First-principles data

We ran r²SCAN on Ag in solid solution in Pd<sub>2</sub>Si (palladium silicide) in No. 189 (chemical potentials bounded by the elemental phases or spontaneous vacancy formation, competing compounds not considered) (remark: this method missed its lab check) and found that its equilibrium activation energy for diffusion by the Pd vacancy mechanism, relative to its most stable site (Pd-rich limit) is 4.05 eV and its equilibrium activation energy for diffusion by the Pd vacancy mechanism, relative to its most stable site (Si-rich limit) is 1.74 eV.